We ran PBEsol on r2SCAN geometries on Ru on Si's site in RhSi (Pnma) (rich limits set by the pure elements or spontaneous vacancies, ignoring other compounds) (remark: not checked against measurements) and found that its solution energy (Rh-rich, Ru from bulk Ru) is 2.42 eV and its solution energy (Si-rich, Ru from bulk Ru) is 4.19 eV.

We ran RPBE on r2SCAN geometries on a Li interstitial in tantalum metal (P4$_2$/mnm) (remark: not checked against measurements) and found that its solution energy (against bulk Li) is 3.01 eV.

We ran PBEsol on r2SCAN geometries on Ta-site Hf in tantalum disilicide (P6$_2$22) (rich limits set by the pure elements or spontaneous vacancies, ignoring other compounds) (remark: not checked against measurements) and found that its solution energy (Ta-rich, Hf from bulk Hf) is -0.11 eV and its solution energy (Si-rich, Hf from bulk Hf) is -1.86 eV.

When helium trapped by the tantalum vacancy in tantalum mononitride (P$\bar{6}$2m) (the lowest of the inequivalent Ta sites, He next to 6 N and 2 Ta, including the vacancy's formation, He taken from He gas, removed Ta referred to the pure element) is calculated with PBEsol on rescaled r2SCAN geometries (remark: not checked against measurements), the solution energy (without zero-point energy) is 4.17 eV and the solution energy (with zero-point energy from r2SCAN) is 4.27 eV.

When Nb on Al's site in PtAl2 (Fm-3m) is calculated with r2SCAN (remark: not checked against measurements), the solution energy (against bulk Nb and bulk Al) is 1.46 eV.

We ran PBEsol on r2SCAN geometries on an extra Hf atom in amorphous Ta50C25N25 (relaxed from the largest voids, mean over sites) (remark: not checked against measurements; a learned potential made the glass) and found that its solution energy (against bulk Hf) is -1.42 eV.

We ran PBEsol on r2SCAN geometries on a Cr interstitial in dititanium nitride (P4$_2$/mnm) (remark: not checked against measurements) and found that its solution energy (against bulk Cr) is 4.42 eV.

We ran r2SCAN on r2SCAN+rVV10 geometries on one Ar atom in amorphous GeSe (at one cell's lowest site, centred 2.19 Å from the nearest atom of the undisturbed glass, closest contact Ar to Se 3.14 Å) (remark: not checked against measurements; a learned potential made the glass; bonds of the glass change) and found that its solution energy (from the free gas, negative if bound) is 0.68 eV.